DFT results

Compound & Symmetry & Theory & H$_2$ removal energy averaged over the entire H$_2$ content [eV per molecule] & Total releasable H$_2$ content by weight [%] \\
\hline
LiH & Fm-3m & r²SCAN & 1.87 & 12.68 \\